compound; system; theory; remark; result
CaMgSi2O6 with an amorphous structure; reaction Mg-O + NH3 → Mg-NH2 + H-O of one molecule with one Mg-O bond, at one 2.1 Å bond picked for a low transition state, with the attacked Mg bonded to 5 O, and the leaving O to 1 Si, 2 Mg and 1 Ca at angles of 94°, 96° and 163° to the bond; r²SCAN on r²SCAN+rVV10 geometries; "barely checked against measurements; a learned potential made the glass; other bonds change too; probably about 0.2 eV too low, to judge by coupled cluster on molecules; the search is unsure in glasses with a metal"; "TS energy (relative to the isolated molecule and bare glass) 1.09 eV; E_act with respect to the molecule's most favorable state next to the bond 1.30 eV"
CaTiO3-based perovskite alloy with 1 Sr on the Ca sublattice and 1 Hf on the Ti sublattice per 8 formula units; SG P1, 1 SQS cell, unstressed, pc axes a ≤ b ≤ c; PBEsol; "the same calculation in r2SCAN+rVV10 missed its lab check; the perovskite cell's tilts and polarity may come from its cation order; the cell is polar, so this may be a frozen ferroelectric's response"; "frequency of the soft mode polarized along a 69 cm-1; soft TO mode frequency for E ∥ b 103 cm-1; soft-mode frequency along the c axis 103 cm-1; soft-mode fraction of the ionic dielectric constant along a 0.29; Δε_soft/ε_ion along b 0.23; relative contribution of the soft mode to the lattice dielectric constant along c 0.28"